Simulation summary

HSE06 run on amorphous HfO2 on amorphous In2O3, In atom (bonded to 5 O at 2.13 to 2.23 Å; 4.7 Å from the defect's centre; 6.1 Å into the amorphous In2O3 from the other interface) at N on O's site with added H (charge +6; 4.6 Å into the amorphous In2O3 from the interface) in a stack (remark: one small model of the interface; includes a wider rearrangement of the stack; an unsure alignment; atoms move off their sites) finished: net charge on In from ground-state IAO population analysis = 1.27 e